Computed values

| crystal | space group | system | method | magnetic moment per atom [Bohr magnetons per atom] |
|---|---|---|---|---|
| Ru2Co3Ag3 | Pmm2 | - | hybrid DFT (HSE06) | 1.27 |
| Mo4Cr3WMn4In4 | #215 | - | DFT-PBEsol | 0.50 |
| Fe5Pt3 | I4/mmm | on the lattice of Fe5Co3 | BLYP | 1.71 |
| D019 Fe3Ga | #194 | - | DFT (r2SCAN) | 1.79 |